Simulation summary

Q: What does LDA give for a 2D form of Sn3MoSe8 (remark: not the ground state)?
A: The work function is 5.54 eV.

Q: What does WC give for a 2D form of VOCl (biaxially strained in plane by +2.4%)?
A: The work function is 5.42 eV.

Q: What does r2SCAN give for a 2D form of Re2S2SeTe (lattice parameters set to W2S2SeTe values) (remark: doubtful)?
A: The work function is 4.89 eV.

Task: estimate the rSCAN result for a 2D form of MoTe2.
Answer: work function 4.76 eV

Task: estimate the AM05 result for a 2D form of AgF (biaxially strained in plane by -2%).
Answer: work function 6.53 eV

Q: What does rVV10 give for a 2D form of NbS2?
A: The work function is 5.46 eV.

Q: What does LDA give for a 2D form of ReMo2WS8 (uniaxially strained by -2% along a shortest lattice vector)?
A: The work function is 4.29 eV.

Task: estimate the PBEsol result for a 2D form of SnNbSe4.
Answer: work function 5.35 eV

Q: What does PBEsol give for a sheet of TaMoS2Se2 (+1% uniaxial strain along a shortest lattice vector) (remark: doubtful)?
A: The work function is 5.87 eV.

Q: What does PBEsol give for a 2D form of Hf4Se3Te5?
A: The work function is 4.77 eV.

Q: What does PBEsol give for a sheet of TiCl3?
A: The work function is 5.11 eV.

Q: What does TASK give for a sheet of Nb2S2SeTe (remark: doubtful)?
A: The work function is 5.75 eV.

Task: estimate the r2SCAN result for a sheet of K2O (on the lattice of Tl2O).
Answer: work function 1.68 eV

Task: estimate the PBEsol result for a sheet of HfZrS2Te2.
Answer: work function 5.08 eV

Q: What does mBEEF give for a 2D form of Nb2S3Te (+1.6% uniaxial strain along the shortest lattice vector, other dimensions fixed) (remark: doubtful)?
A: The work function is 6.14 eV.

Q: What does r2SCAN+rVV10 give for a sheet of ZrSnSe4 (-0.5% biaxial strain in its plane)?
A: The work function is 6.16 eV.

Q: What does r2SCAN give for a 2D form of WNbTe4?
A: The work function is 5.07 eV.

Q: What does AM05 give for a 2D form of TaZrHfS6 (biaxially strained in plane by +2.4%) (remark: doubtful)?
A: The work function is 5.27 eV.

Task: estimate the LDA result for a 2D form of In2Sb2STe5 (lattice parameters set to Bi2Sb2STe5 values).
Answer: work function 5.11 eV

Q: What does r2SCAN give for a 2D form of LiC12?
A: The work function is 3.29 eV.